| Compound | System | Theory | Remark | Energy of the heaped or upright form less the flat-lying form [eV] |
|---|---|---|---|---|
| cluster of 2 Ni atoms on a MoTe₂ monolayer | no chemical reaction with the support | HSE06+D3(BJ)//r2SCAN+rVV10 | the same calculation in r2SCAN+rVV10 missed its lab check; an atom lies within the surface; rests on an intact structure that is metastable against reacting with the surface; the flat form isn't level | 0.05 |